First-principles data

one Ti atom on a free-standing 1H-WS2 sheet with an O impurity on one S site of the upper surface, adsorbed from above | r2SCAN+rVV10 (remark: this method missed its lab check) | height above the sheet's mid-plane 2.24 Å
one Nb atom on free-standing monolayer 1H-WS2 with a vacancy of one W and three of its S neighbours (cut from the upper face), where it lands from below | r2SCAN+rVV10 (remark: this method missed its lab check) | height above the sheet's mid-plane -0.16 Å
one Mo atom on free-standing monolayer 1H-MoS2 with a vacancy of one Mo and three of its S neighbours (cut from the upper face), at the saddle point for penetration through the sheet | r2SCAN+rVV10 (remark: a lower path may be missing) | height above the sheet's mid-plane 0.42 Å | Bader charge of Mo 0.87 e | Hirshfeld moment of Mo 0.00 μB | net spin moment 0 μB | shortest Mo-S distance 2.33 Å | shortest Mo-Mo distance 2.52 Å
one Fe atom on free-standing monolayer InSe with one Se vacancy in the upper face, where it lands from above | r2SCAN+rVV10 (remark: this method missed its lab check) | height above the sheet's mid-plane 2.69 Å
one Mg atom on free-standing monolayer 1H-NbS2 with one S vacancy in the upper face, where it lands from below | rev-vdW-DF2 (remark: the same calculation in r2SCAN+rVV10 missed its lab check) | height above the sheet's mid-plane -2.84 Å
one Sn atom on a free-standing 1H-TaS2 sheet with an O impurity on one S site of the upper surface, at the saddle point for penetration through the sheet | rev-vdW-DF2 | height above the sheet's mid-plane -1.28 Å | Bader charge of Sn 0.87 e | Hirshfeld moment of Sn 0.00 μB | net spin moment 0 μB | shortest Sn-S distance 2.32 Å | shortest Sn-Ta distance 2.63 Å
one Ru atom on free-standing monolayer 1H-WSe2 with O in place of one Se of the upper face, at the transition state for passing through | r2SCAN+rVV10 | height above the sheet's mid-plane 0.41 Å | Bader charge of Ru 0.00 e | Hirshfeld moment of Ru 0.00 μB | net spin moment 0 μB | shortest Ru-W distance 2.30 Å | shortest Ru-Se distance 2.41 Å
1H-TaS2 monolayer, free-standing, with one top-side S point vacancy and one Zn atom, at the saddle point for penetration through the sheet | rev-vdW-DF2 | height above the sheet's mid-plane -0.11 Å | Bader charge of Zn 0.06 e | Hirshfeld moment of Zn 0.00 μB | net spin moment 0 μB | shortest Zn-S distance 2.23 Å | shortest Zn-Ta distance 2.43 Å
one Re atom on free-standing monolayer 1H-MoS2 with two neighbouring S vacancies in the upper face, at the transition state for passing through | r2SCAN+rVV10 | height above the sheet's mid-plane -2.84 Å | Bader charge of Re 0.71 e | Hirshfeld moment of Re 0.73 μB | net spin moment 1 μB | shortest Re-S distance 2.19 Å | shortest Re-Mo distance 2.91 Å
one Cd atom on free-standing monolayer h-BN with a 21.8° tilt boundary of pentagons and heptagons, with B-B bonds, where it lands from below | r2SCAN+rVV10 (remark: this method missed its lab check) | height above the sheet's mid-plane -3.15 Å
Ag adatom on monolayer 1H-MoS2 (free-standing, one S vacancy in the upper face) under 2% biaxial tension, adsorption geometry, approach from the underside | r2SCAN+rVV10 (remark: this method missed its lab check) | height above the sheet's mid-plane -3.36 Å
one Ni atom on a free-standing 1H-MoTe2 sheet with an O impurity on one Te site of the upper surface, adsorption geometry, approach from the underside | r2SCAN+rVV10 (remark: this method missed its lab check) | height above the sheet's mid-plane -0.81 Å
1H-MoTe2 monolayer, free-standing, with one top-side Te point vacancy and one Pt atom, at the saddle point for penetration through the sheet | r2SCAN+rVV10 | height above the sheet's mid-plane -2.13 Å | Bader charge of Pt -0.61 e | Hirshfeld moment of Pt 0.01 μB | net spin moment 0 μB | shortest Pt-Te distance 2.45 Å | shortest Pt-Mo distance 2.47 Å
single Sn adatom on a free-standing h-BN monolayer containing a single N vacancy, adsorbed from above | r2SCAN+rVV10 (remark: this method missed its lab check) | height above the sheet's mid-plane 2.01 Å
one Y atom on free-standing monolayer 1H-TaS2 with one S vacancy in the upper face, where it lands from below | rev-vdW-DF2 (remark: the same calculation in r2SCAN+rVV10 missed its lab check) | height above the sheet's mid-plane -2.92 Å
single Rh atom on S-deficient freestanding monolayer 1T-HfS2, one S atom removed from the top surface, at the saddle point for penetration through the sheet | r2SCAN+rVV10 | height above the sheet's mid-plane 0.03 Å | Bader charge of Rh -0.55 e | Hirshfeld moment of Rh 0.20 μB | net spin moment 1 μB | shortest Rh-Hf distance 2.45 Å | shortest Rh-S distance 2.56 Å
single K atom on S-deficient freestanding monolayer 1T-HfS2, one S atom removed from the top surface, at the saddle point for penetration through the sheet | r2SCAN+rVV10 | height above the sheet's mid-plane -0.90 Å | Bader charge of K 0.78 e | shortest K-S distance 2.76 Å | shortest K-Hf distance 3.56 Å | deformation energy of the sheet 4.39 eV
single Sb atom on S-deficient freestanding monolayer 1T-SnS2, one S atom removed from the top surface, at the saddle point for penetration through the sheet | r2SCAN+rVV10 | height above the sheet's mid-plane 0.92 Å | Bader charge of Sb 0.15 e | Hirshfeld moment of Sb 0.14 μB | net spin moment 1 μB | shortest Sb-S distance 2.52 Å | shortest Sb-Sn distance 2.79 Å
one Ir atom on free-standing monolayer 1H-MoS2 with one S vacancy in the upper face, at 2% biaxial tension, at the transition state for passing through | r2SCAN+rVV10 | height above the sheet's mid-plane -0.66 Å | Bader charge of Ir -0.16 e | Hirshfeld moment of Ir 0.11 μB | net spin moment 1 μB | shortest Ir-S distance 2.21 Å | shortest Ir-Mo distance 2.39 Å
one Ne atom on free-standing monolayer 1H-MoS2 with one S vacancy in the upper face, at the transition state for passing through | r2SCAN+rVV10 | height above the sheet's mid-plane -0.66 Å | lateral distance from the defect's centre 1.83 Å | Bader charge of Ne -0.12 e | shortest distance from the guest Ne to the sheet's Mo 2.17 Å | widening of the opening (mean in-plane move of the nearest atoms away from the guest) 0.29 Å | largest displacement of an atom of the sheet 0.36 Å
1H-NbS2 monolayer, free-standing, with one top-side S point vacancy and one Co atom, adsorbed from above | rev-vdW-DF2 (remark: the same calculation in r2SCAN+rVV10 missed its lab check) | height above the sheet's mid-plane 1.70 Å
one Ni atom on free-standing monolayer 1T-PtSe2 with one Pt vacancy, at the transition state for passing through | r2SCAN+rVV10 | height above the sheet's mid-plane -1.21 Å | Bader charge of Ni 0.48 e | Hirshfeld moment of Ni 0.94 μB | net spin moment 0 μB | shortest Ni-Se distance 2.21 Å | shortest Ni-Pt distance 2.69 Å
Sr adatom on free-standing 1L 1H-MoS2 with a V_Mo + 3V_S defect complex of adjacent sites, cut from the upper face, adsorption geometry, approach from the underside | r2SCAN+rVV10 (remark: this method missed its lab check) | height above the sheet's mid-plane -2.86 Å
one Cr atom on free-standing monolayer 1T-PtSe2 with one Se vacancy in the upper face, at the transition state for passing through | r2SCAN+rVV10 | height above the sheet's mid-plane -2.05 Å | Bader charge of Cr 0.95 e | Hirshfeld moment of Cr 3.96 μB | net spin moment 4 μB | shortest Cr-Se distance 2.36 Å | shortest Cr-Pt distance 2.78 Å
Li/GaS monolayer with one upper-face S monovacancy (one Li atom, no substrate), at the saddle point for penetration through the sheet | r2SCAN+rVV10 | height above the sheet's mid-plane -1.58 Å | Bader charge of Li 0.85 e | Hirshfeld moment of Li 0.01 μB | net spin moment 1 μB | shortest Li-S distance 2.21 Å | shortest Li-Ga distance 2.33 Å
Ir/GaS monolayer with one upper-face S monovacancy (one Ir atom, no substrate), at the saddle point for penetration through the sheet | r2SCAN+rVV10 (remark: the highest hop lies on one face, not in the crossing) | height above the sheet's mid-plane -3.63 Å | Bader charge of Ir 0.07 e | Hirshfeld moment of Ir 0.78 μB | net spin moment 1 μB | shortest Ir-S distance 2.32 Å | deformation energy of the sheet 0.27 eV
single Al atom on suspended h-BN monolayer containing one Stone-Wales (5-7-7-5) defect, adsorption geometry, approach from the underside | r2SCAN+rVV10 (remark: this method missed its lab check; the atom heals the defect) | height above the sheet's mid-plane -2.30 Å
single Li atom on suspended h-BN monolayer containing one Stone-Wales (5-7-7-5) defect, adsorption geometry, approach from the underside | r2SCAN+rVV10 (remark: this method missed its lab check; the atom heals the defect) | height above the sheet's mid-plane -3.45 Å
Ni/InSe monolayer with one upper-face Se monovacancy (one Ni atom, no substrate), at the global minimum of the potential energy surface | r2SCAN+rVV10 | height above the sheet's mid-plane 0.54 Å | Bader charge of Ni -0.53 e | Hirshfeld moment of Ni 0.00 μB | net spin moment 0 μB | shortest Ni-In distance 2.45 Å
1H-MoS2 monolayer, free-standing, with one top-side S point vacancy and one Li atom, adsorbed from above | r2SCAN+rVV10 (remark: this method missed its lab check) | height above the sheet's mid-plane 2.42 Å
Ti adatom on a free-standing 1H-MoS2 monolayer with a nearest-neighbour S divacancy in the top layer, adsorbed from above | r2SCAN+rVV10 (remark: this method missed its lab check) | height above the sheet's mid-plane 1.87 Å
one Nb atom on free-standing monolayer 1H-MoS2 with a vacancy of one Mo and three of its S neighbours (cut from the upper face), at the transition state for passing through | r2SCAN+rVV10 | height above the sheet's mid-plane -1.32 Å | Bader charge of Nb 1.33 e | Hirshfeld moment of Nb 0.09 μB | net spin moment 1 μB | shortest Nb-S distance 2.38 Å | shortest Nb-Mo distance 2.54 Å